DFT results

With DFT (r2SCAN), we obtain for BaSi(BO3)2 (R-3) (at 600 K) a κ_lat of 4.1 W/(m K), an isotopically pure lattice thermal conductivity of 4.1 W/(m K), a κ_ph with boundary scattering for 100 nm grains of 3.5 W/(m K), a lattice heat diffusivity of 1.3 mm²/s, a volumetric heat capacity at constant volume of 3.12 MJ/(m³ K) and a heat-capacity-weighted mean anharmonic linewidth relative to frequency (%) of 3.4.

With DFT (r2SCAN), we obtain for Ba4Hf3O10 (I4/mmm) (at 300 K) a κ_lat (a axis) of 5.3 W/(m K), a κ_lat (b axis) of 5.3 W/(m K) and a lattice part of the thermal conductivity along c of 2.8 W/(m K).

Calculations on Ba3MnSb2O9 (P-3m1) (at 300 K) with r2SCAN+U yield a κ_lat of 4.4 W/(m K), an isotopically pure lattice thermal conductivity of 4.4 W/(m K), a κ_ph with boundary scattering for 100 nm grains of 3.2 W/(m K), a lattice heat diffusivity of 1.8 mm²/s, a volumetric heat capacity at constant volume of 2.46 MJ/(m³ K) and a heat-capacity-weighted mean anharmonic linewidth relative to frequency (%) of 2.3.

With DFT (r2SCAN), we obtain for PbFCl-type CaClF (at 300 K) a κ_lat of 3.6 W/(m K), an isotopically pure lattice thermal conductivity of 3.7 W/(m K), a κ_ph with boundary scattering for 100 nm grains of 3.2 W/(m K), a lattice heat diffusivity of 1.7 mm²/s, a volumetric heat capacity at constant volume of 2.20 MJ/(m³ K) and a heat-capacity-weighted mean anharmonic linewidth relative to frequency (%) of 2.7.

Calculations on SrP (P-62m) (at 600 K) with r2SCAN+rVV10 yield a κ_lat of 2.8 W/(m K), an isotopically pure lattice thermal conductivity of 2.8 W/(m K), a κ_ph with boundary scattering for 100 nm grains of 2.0 W/(m K), a lattice heat diffusivity of 1.9 mm²/s, a volumetric heat capacity at constant volume of 1.45 MJ/(m³ K) and a heat-capacity-weighted mean anharmonic linewidth relative to frequency (%) of 3.3.

Calculations on MnCrTi(PO4)3 (R3c) (at 600 K) with r2SCAN+U yield a κ_lat (a axis) of 2.1 W/(m K), a κ_lat (b axis) of 2.1 W/(m K) and a lattice part of the thermal conductivity along c of 1.9 W/(m K).

Calculations on mullite-type Bi2Ga2Al2O9 (at 600 K) with DFT (r2SCAN) yield a κ_lat of 3.3 W/(m K), an isotopically pure lattice thermal conductivity of 3.3 W/(m K), a κ_ph with boundary scattering for 100 nm grains of 2.5 W/(m K), a lattice heat diffusivity of 1.1 mm²/s, a volumetric heat capacity at constant volume of 3.01 MJ/(m³ K) and a heat-capacity-weighted mean anharmonic linewidth relative to frequency (%) of 3.7.

Calculations on Mg3As2 (Ia-3) (at 600 K) with DFT (r2SCAN) yield a κ_lat of 2.4 W/(m K), an isotopically pure lattice thermal conductivity of 2.6 W/(m K), a κ_ph with boundary scattering for 100 nm grains of 1.8 W/(m K), a lattice heat diffusivity of 1.4 mm²/s, a volumetric heat capacity at constant volume of 1.72 MJ/(m³ K) and a heat-capacity-weighted mean anharmonic linewidth relative to frequency (%) of 2.6.

With DFT (r2SCAN), we obtain for Ga2GeO4F2 (Pnma) (at 300 K) a κ_lat (a axis) of 13 W/(m K), a κ_lat (b axis) of 12 W/(m K) and a lattice part of the thermal conductivity along c of 12 W/(m K).

Calculations on PbMgF6 (R-3) (at 600 K) with DFT (r2SCAN) yield a κ_lat of 2.4 W/(m K), an isotopically pure lattice thermal conductivity of 2.4 W/(m K), a κ_ph with boundary scattering for 100 nm grains of 2.1 W/(m K), a lattice heat diffusivity of 0.84 mm²/s, a volumetric heat capacity at constant volume of 2.88 MJ/(m³ K) and a heat-capacity-weighted mean anharmonic linewidth relative to frequency (%) of 7.6.

With r2SCAN+rVV10, we obtain for Rb3SbS3 (P213) (at 300 K) a κ_lat of 0.38 W/(m K), an isotopically pure lattice thermal conductivity of 0.38 W/(m K), a κ_ph with boundary scattering for 100 nm grains of 0.34 W/(m K), a lattice heat diffusivity of 0.32 mm²/s, a volumetric heat capacity at constant volume of 1.19 MJ/(m³ K) and a heat-capacity-weighted mean anharmonic linewidth relative to frequency (%) of 6.2.

With r2SCAN+rVV10, we obtain for defect chalcopyrite HgGa2Te4 (at 600 K) a κ_lat (a axis) of 0.91 W/(m K), a κ_lat (b axis) of 0.91 W/(m K) and a lattice part of the thermal conductivity along c of 0.89 W/(m K).

Calculations on LaCoSeO6 (P312) (at 600 K) with r2SCAN+U yield a κ_lat (a axis) of 5.4 W/(m K), a κ_lat (b axis) of 5.4 W/(m K) and a lattice part of the thermal conductivity along c of 3.9 W/(m K).

Calculations on Hf2N2S (P63/mmc) (at 300 K) with DFT (r2SCAN) yield a κ_lat (a axis) of 22 W/(m K), a κ_lat (b axis) of 22 W/(m K) and a lattice part of the thermal conductivity along c of 11 W/(m K).

With DFT (r2SCAN), we obtain for Sr2ZnPN (P21/m) (at 300 K) a κ_lat of 4.4 W/(m K), an isotopically pure lattice thermal conductivity of 4.5 W/(m K), a κ_ph with boundary scattering for 100 nm grains of 3.0 W/(m K), a lattice heat diffusivity of 2.6 mm²/s, a volumetric heat capacity at constant volume of 1.73 MJ/(m³ K) and a heat-capacity-weighted mean anharmonic linewidth relative to frequency (%) of 1.6.

Calculations on BiOF (Pnma) (at 300 K) with r2SCAN+rVV10 yield a κ_lat of 1.9 W/(m K), an isotopically pure lattice thermal conductivity of 1.9 W/(m K), a κ_ph with boundary scattering for 100 nm grains of 1.8 W/(m K), a lattice heat diffusivity of 0.75 mm²/s, a volumetric heat capacity at constant volume of 2.56 MJ/(m³ K) and a heat-capacity-weighted mean anharmonic linewidth relative to frequency (%) of 5.3.